With BLYP, we obtain for tetragonal CdSn3Se4 in #123 a DOS within ~0.2 eV of E_F of 0.083 states/eV per atom.

Calculations on Sb on the Ge site in cristobalite-type GeO2 in #92 (sublattice concentration 1/8) with GGA-PBEsol yield a total magnetic moment per cell of 1 μB and a largest local magnetic moment (spin contribution) of 0.210 μB.

With r2SCAN meta-GGA, we obtain for cubic MgGa12 in #204 a ΔH_f of 0.07 eV atom⁻¹.

With r2SCAN meta-GGA, we obtain for the (010) orthorhombic Sc3Ru2Co surface in #65 (19.9 Å thick film) a DOS within ~0.2 eV of E_F of 0.646 states/eV per atom.

Calculations on Zn substituting for Al (next to 1 As, 1 Ga and 2 P) in Ga5Al3P5As3 in P1 (1 in 6) with r2SCAN meta-GGA yield a computed largest spacing between adjacent energy levels near the Fermi level of 0.551 eV and a computed HOMO-LUMO energy gap ΔE_HL of 0.000 eV.

Calculations on H on the O site (site 2 of 4) in triclinic Na4GeO4 in #2 (sublattice concentration 1/16) with HSE06 hybrid DFT yield a computed largest spacing between adjacent energy levels near the Fermi level of 4.401 eV and a computed HOMO-LUMO energy gap ΔE_HL of 0.000 eV.

Calculations on Zn substituting for B in AlBNP in P3m1 (1 in 9) with DSH yield a computed HOMO-LUMO energy gap ΔE_HL of 0.000 eV.

Calculations on orthorhombic CaAu2SiS4 in #23 with HSE06 hybrid DFT yield an E_onset (α = 10 μm⁻¹) of 3.440 eV, a reflectance (589 nm) of 19.04 %, a RI at 589 nm of 2.548, an absorption index k at 589 nm of 0.000, a RI at 193 nm of 2.336 and an absorption index k at 193 nm of 1.415.

Calculations on rhombohedral Fe2CoNi2 in #166 with r2SCAN meta-GGA yield a DOS within ~0.2 eV of E_F of 0.824 states/eV per atom, a spin polarization near the Fermi level of -67.39 % and a largest local magnetic moment (spin contribution) of 2.898 μB.

Calculations on rhombohedral AgSCO3F3 in #148 with rev-vdW-DF2 yield an effective mass of electrons of 1.11 m_0.

With r2SCAN meta-GGA, we obtain for tetragonal TaCo3 in #139 a ΔH_f of -0.05 eV atom⁻¹.

Calculations on Au on the Cu site in tetragonal Ti2CuH2 in #139 (sublattice concentration 1/5) with r2SCAN+rVV10 yield a substitutional energy of -0.54 eV.

With N12, we obtain for BaCu2InS4 in I-42m an average volume per atom of 21.6 Å3/atom.

Calculations on In on the Si site (site 3 of 3) in monoclinic Y2Ir3Si5 in #15 (sublattice concentration 1/20) with optPBE-vdW (remark: doubtful: it includes the strain energy of another functional's geometry) yield a substitutional energy of 1.68 eV.

Calculations on VWB4 in Pmmm with SCAN (remark: doubtful: it includes the strain energy of another functional's geometry) yield a ΔH_mix relative to VB2 (P6/mmm) and WB2 (P6/mmm) of -10.09 meV atom⁻¹.

With GGA-PBEsol, we obtain for the (110) monoclinic La3NPBi surface in #11 (7.7 Å thick film) a computed E_gap of 0.56 eV.

Calculations on the (11-20) rhombohedral Ga4BAs3Sb2 surface in #160 (4.0 Å thick film) with vdW-DF3-opt2 yield a computed E_gap of 1.31 eV.

Calculations on a neutral Ge vacancy in BaAuAgGe2 in I-4m2 (25-atom cell) with r2SCAN meta-GGA yield a DOS within ~0.4 eV of E_F of 0.358 states/eV per atom.

Calculations on Si on the C site in WC-type MoC (sublattice concentration 1/18) with GAM (remark: doubtful: it includes the strain energy of another functional's geometry) yield a substitutional energy of 1.23 eV.

Calculations on the (10-10) surface of Mg2Ag3In in P-3m1 (4.1 Å film) with GGA-PBEsol yield a DOS within ~0.2 eV of E_F of 0.385 states/eV per atom.

Calculations on the (001) tetragonal Ba4Ga surface in #87 (12.5 Å thick film) with WC yield a DOS within ~0.2 eV of E_F of 1.333 states/eV per atom.

With GGA-PBEsol, we obtain for the (010) orthorhombic LaTaN2O surface in #26 (11.3 Å thick film) an electron affinity (EA) of 3.69 eV.

With r2SCAN+SOC, we obtain for a neutral Zn-on-Bi antisite defect in tetragonal Pd9ZnBi2 in #123 (24-atom host supercell) a DOS within ~0.4 eV of E_F of 0.659 states/eV per atom.

With HISS, we obtain for the (110) tetragonal Sr3CaS4 surface in #123 (8.8 Å thick film) (remark: doubtful: it includes the strain energy of another functional's geometry) a specific surface energy of 0.43 J/m².